Computed values

r²SCAN gives HfZrTi2N4 in P2/m an average DOS within approximately ±0.4 eV of the Fermi level of 0.387 states/eV per atom.
GGA-PBEsol gives CuIrAl4 in Pmmn (superlattice with 2/2 periodicity) an average DOS within approximately ±0.4 eV of the Fermi level of 0.406 states/eV per atom.
LDA predicts that Pd2Pt2CoNi in P4mm (superlattice with 1/1 periodicity) has an average DOS within approximately ±0.4 eV of the Fermi level of 1.350 states/eV per atom, a spin polarization around the Fermi energy of -38.04 % and a maximum site-projected spin moment of 1.948 Bohr magnetons.
HSE predicts that Co4Fe2AlGa in P4/mmm (1 + 1 superlattice) has an average DOS within approximately ±0.4 eV of the Fermi level of 0.453 states/eV per atom, a spin polarization around the Fermi energy of -40.99 % and a maximum site-projected spin moment of 3.150 Bohr magnetons.